Simulation summary

r2SCAN+rVV10//rev-vdW-DF2 gives the elementary step CH2C(O)CHC(CH)O* + O* → CH2C(O)CHC(C)O* + OH* on Rh(100) (remark: the same calculation in rev-vdW-DF2 missed its lab check) an activation barrier from the separately adsorbed reactants of 1.17 eV.